DFT results

Within r2SCAN with spin–orbit coupling, BrF₆K₃Se (P4/mbm) is found to have a r2SCAN gap with the coupling of 4.44 eV.

C₁₃H₁₀CdFNO₅ (P1̄) was studied in r2SCAN with spin–orbit coupling, where its r2SCAN gap with the coupling equals 3.50 eV.

Within r2SCAN with spin–orbit coupling, YBrCl2 (C2/m) is found to have a r2SCAN gap with the coupling of 4.50 eV.

BiInSr₂Te₅ (Cmc2₁) was studied in r2SCAN with spin–orbit coupling, where its r2SCAN gap with the coupling equals 0.92 eV.

Within r2SCAN with spin–orbit coupling, ClH₆LiN₂ (C2/c) is found to have a r2SCAN gap with the coupling of 4.47 eV.

Within r2SCAN with spin–orbit coupling, Cs₂Li₂Se₄Si (P1̄) is found to have a r2SCAN gap with the coupling of 2.82 eV.

Within r2SCAN with spin–orbit coupling, Br₈CuGa₂Tl (P3̄) is found to have a r2SCAN gap with the coupling of 1.84 eV.

When BeO (P63mc) is measured, the band gap is 10.6 eV. wurtzite BeO (P63mc) was studied in r2SCAN with spin–orbit coupling, where its r2SCAN gap with the coupling equals 8.55 eV.